Simulation summary

Within r²SCAN, CrPrGe$_3$ (space group P6$_3$/mmc) (remark: 4f moments left out) is found to have a d ln μ/d ln V of the magnetic moment μ of 1.41 and a bulk modulus of 79.8 GPa.
Within r2SCAN+rVV10, BaAcON (space group Pca21) is found to have a main component V$_{zz}$ of the EFG tensor at O of -0.70 ×10²¹ V/m², an electric field gradient asymmetry η at the oxygen nucleus of 0.25, an O NQCC (absolute value) of 0.432 MHz, a highest O NQR frequency of 0.128 MHz, a main component V$_{zz}$ of the EFG tensor at N of 1.00 ×10²¹ V/m² and an electric field gradient asymmetry η at the nitrogen nucleus of 0.17.
NpIn$_2$Cl$_8$ (space group C2/m) was studied in r2SCAN+rVV10, where its E above hull equals 155 meV per atom, its cohesive energy per atom equals 3.54 eV/atom and its density equals 3.81 g/cm3.
Within r2SCAN+rVV10, CaSeHI (space group P6$_3$mc) is found to have a minimum hydrogen–selenium bond distance d$_{min}$ of 1.46 Å, a minimum calcium–selenium bond distance d$_{min}$ of 2.90 Å and a minimum calcium–iodine bond distance d$_{min}$ of 3.21 Å.
Within r²SCAN, Ti2CrPt9 (space group P4/mmm) is found to have a minimum titanium–platinum bond distance d$_{min}$ of 2.70 Å, a first-neighbor distance r(Pt–Pt) of 2.75 Å and a minimum chromium–platinum bond distance d$_{min}$ of 2.77 Å.
BaCa3Ni (space group Pmn21) was studied in r2SCAN+rVV10, where its absorption cross section per particle volume (C$_{abs}$/V) for a small sphere immersed in water, 400 to 700 nm equals 44 μm²/μm³ and its absorption cross section per particle volume (C$_{abs}$/V) for a small sphere immersed in water, 700 to 1350 nm equals 7.2 μm²/μm³.
GaCaGe (space group Imm2) was studied in r²SCAN, where its electron occupation of the 4s subshell per gallium atom equals 1.2, its Ga 4s-band center vs. E$_F$ (occupied states) equals -7.55 eV, its electron occupation of the 4p subshell per gallium atom equals 2.5, its Ga 4p-band center vs. E$_F$ (occupied states) equals -3.85 eV, its electron occupation of the 4s subshell per germanium atom equals 1.3 and its Ge 4s-band center vs. E$_F$ (occupied states) equals -9.45 eV.
GaCoNb (space group P6$_3$/mmc) was studied in r²SCAN, where its ε$_2$ at 3 eV excluding the intraband (Drude) term equals 15 and its ε$_2$ at 5 eV excluding the intraband (Drude) term equals 9.9.
MgAg$_2$SiS$_4$ (space group I$\bar{4}$2m) was studied in r2SCAN shifted to the HSE06 gap, where its long-wavelength limit of the optical refractive index n$_∞$ equals 2.28, its high-frequency dielectric constant equals 5.19, its real refractive index (589 nm) equals 2.38, its Δn (long-wavelength limit) equals 0.103, its birefringence value (Δn) at λ = 589 nm equals 0.117 and its E$_{onset}$ (direct absorption, α = 1/μm) equals 2.79 eV.
La$_3$CTe$_2$ (space group C2/c) was studied in r2SCAN+rVV10, where its La 5d partial density of states at the Fermi level per eV per La atom equals 0.64, its La 4f partial density of states at the Fermi level per eV per La atom equals 0.085, its C 2p partial density of states at the Fermi level per eV per C atom equals 0.14, its Te 5s partial density of states at the Fermi level per eV per Te atom equals 0.006 and its Te 5p partial density of states at the Fermi level per eV per Te atom equals 0.068.
Within HSE06, Tl2CeNdS4 (space group P2/m) (remark: 4f levels left out) is found to have a theoretical band gap of 2.35 eV.
Within r²SCAN, Hf5Ir3 (space group P63/mcm) is found to have an ε′(633 nm) of 2.6 and an ε$_2$ at 633 nm of 29.